DFT results

Calculations on CsSc(SeO3)2 (Pnma) with r²SCAN yield an O 2p PDOS per atom integrated over occupied states of 4.9 and a VBM-referenced center of mass of the occupied O 2p partial DOS of -2.26 eV.
With r²SCAN, we obtain for OsAgBa2O6 (I4/m, no. 87) a dNN(Os–O) of 1.88 Å, a dNN(Ag–O) of 2.34 Å and a dNN(Ba–O) of 2.73 Å.